bare Ru(0001), reaction [C4H7O2]* + HfCp(NMe2)3 → NMe2* + [C4H7O2]Hf(C5H5)(NMe2)2* (HfCp(NMe2)3 = (cyclopentadienyl)tris(dimethylamido)hafnium) at a full inhibitor layer of butanoic acid (bound by nPrCOOH → C4H7O2* + ½ H2; 6.3 per nm²), less one molecule per cell,, 1.57 nm² cell, gas at 10 Pa
functional: transition-state theory on rev-vdW-DF2//r2SCAN+rVV10
remark: not checked against measurements; a structure isn't fully relaxed; a surface atom is drawn up, over an unknown barrier; from a constrained structure, not a true saddle; its electronic state is in doubt; the final products' energy is unknown; with estimated vibrations
log10 of the net rate per site in s⁻¹ at 150 °C, for this reaction in the absence of competing ones: -83.0
log10 of the net rate per site in s⁻¹ at 250 °C, for this reaction in the absence of competing ones: -68.5
log10 of the net rate per site in s⁻¹ at 350 °C, for this reaction in the absence of competing ones: -58.6

pair of neutral H and Ta atoms in vacuum, lowest electronic state found, unrestricted calculation
functional: scalar-relativistic CCSD(T)
remark: unlike r2SCAN's
net unpaired electron count at an internuclear distance of 0.15 Å: 4
net unpaired electron count at an internuclear distance of 0.2 Å: 4
net unpaired electron count at an internuclear distance of 0.25 Å: 4
net unpaired electron count at an internuclear distance of 0.3 Å: 4
net unpaired electron count at an internuclear distance of 0.35 Å: 4
net unpaired electron count at an internuclear distance of 0.4 Å: 4

pristine Ru(0001) compared to a-SiO2 with a surface OH density of 4.1 per nm², initial uptake of bis(cyclopentadienyl)ruthenium after the inhibitor trimethoxy(propyl)silane (100 Pa; a full layer wherever it stays), 10 Pa precursor partial pressure
functional: transition-state theory on r2SCAN+rVV10 (no better than guessing on published processes)
remark: this method missed its lab check on sticking probabilities; first steps on ideal surfaces, not a film's selectivity; one patch of a glass that a learned potential made; the slab has a lower form; this approach missed its lab check on selectivity; uptake on Ru(0001) may be too high
log10 of the uptake rate ratio of Ru(0001) to SiO2 at 150 °C: 12.4
log10 of the uptake rate ratio of Ru(0001) to SiO2 at 250 °C: 9.1
log10 of the uptake rate ratio of Ru(0001) to SiO2 at 350 °C: 6.9

hydroxylated monoclinic ZrO2(-111), with 4.5 bridging OH per nm², carrying the product of O-H* + Ru(tmm)(CO)3 → O-Ru(CO)3(tmm·H)*, reaction Ru(CO)3(tmm·H)* + H2 → Ru(CO)2(tmm·H)(H2)* + CO, 1.33 nm² cell
functional: r2SCAN+rVV10
remark: not checked against measurements; a lower path may exist; the ligand could probably leave far faster unaided
E_a from the adsorbed state: 0.99 eV
E_TS relative to the separated reactants: 0.83 eV

chlorine substituting for oxygen in amorphous gallium zinc oxide with Ga:Zn = 1:2, oxygen position formerly bound to gallium (1.89 Å) and zinc (1.96, 2.01, 2.02 Å), electron chemical potential at the CBM, atomic references ½Cl2 and ½O2
functional: DD-PBE0
remark: a learned potential made the glass; not checked against measurements; one site in one model; the ion has left its site, so it's more like an interstitial near a neutral vacancy; includes a lasting rearrangement of the glass
formation energy at charge -1: 2.10 eV

rhodium aluminide (Pm-3m, #221), interstitial O (O_i) diffusion, p(H2O) = p(H2) = 1 bar, assuming a dilute solution and no compound formation
functional: PBEsol + harmonic transition-state theory on rescaled r2SCAN geometries and vibrations
remark: not checked against measurements
log₁₀ of the permeability Φ (atoms m⁻¹ s⁻¹) at 100 °C: -19.4
log₁₀ of the permeability Φ (atoms m⁻¹ s⁻¹) at 400 °C: -1.6
log₁₀ of the permeability Φ (atoms m⁻¹ s⁻¹) at 800 °C: 6.9

gaseous Hdmae, name: 2-dimethylaminoethanol
functional: ωB97M-V//ωB97X-D3(BJ)
IP_vert: 8.82 eV
adiabatic ionization potential: 7.60 eV

cleavage of the Si–Ge bond by aqueous HF2⁻ in the Si(GeH3)(OH)2-GeH3 cluster model of SiGe, no further explicit waters, etchant at 1 mol/L, associative path
functional: ωB97M-V/C-PCM//B3LYP-D4
remark: this method missed its lab check; with so few waters the separated reactants lie too high, so the etchant seems too reactive
product-complex free energy at 25 °C, referenced to the free reactants: -88.6 kJ mol⁻¹

amorphous In-Ga-Zn oxide (In:Ga:Zn = 2:2:1), O atom (bonded to 3 In and 1 Zn at 2.05 to 2.18 Å), defect-free, quenched sample 8
functional: r²SCAN
remark: such values missed their lab check; a learned potential made the glass
NQCC C_Q for ¹⁷O: -2.21 MHz
EFG asymmetry parameter η: 0.07

clean (110) facet of W, reaction HfCp(NMe2)3 → C11H22HfN3* + H* (by C-H scission; HfCp(NMe2)3 = (cyclopentadienyl)tris(dimethylamido)hafnium) at a full inhibitor layer of benzenethiol (bound by PhSH → C6H5* + S* + ½ H2; 2.0 per nm²), less one molecule per cell,, A = 1.48 nm², P = 10 Pa
functional: transition-state theory on r2SCAN+rVV10
remark: not checked against measurements; with estimated vibrations
Arrhenius activation energy of the reaction from the adsorbed state at 250 °C: 0.76 eV
log10(ν / s⁻¹) of the reaction out of the adsorbed state at 250 °C: 13.1
log10(k/s⁻¹) from the adsorbed state at 250 °C: 5.8
base-10 logarithm of the reverse rate coefficient in s⁻¹ at 250 °C: 3.9
log10 of the reactive sticking probability at 250 °C: -0.4

Si(110), with one H on each top Si atom, reaction Si-H* + SiHCl3 → Si-Cl* + SiH2Cl2, 1.25 nm² cell, gas at 10 Pa
functional: transition-state theory on HSE06-D3(BJ)//r2SCAN+rVV10
remark: r2SCAN+rVV10 missed its lab check on sticking probabilities
log10 of the net rate per site in s⁻¹ at 150 °C, for this reaction in the absence of competing ones: -18.3
log10 of the net rate per site in s⁻¹ at 250 °C, for this reaction in the absence of competing ones: -14.8
log10 of the net rate per site in s⁻¹ at 350 °C, for this reaction in the absence of competing ones: -12.4
log10 of the net rate per site in s⁻¹ at 450 °C, for this reaction in the absence of competing ones: -10.6

the gas-phase ion-pair formation e⁻ + GaCl2I → GaCl2⁺ + I⁻ + e⁻
functional: r2SCAN-D4//ωB97X-D3(BJ)
remark: not checked against measurements
0 K thermochemical threshold energy: 8.14 eV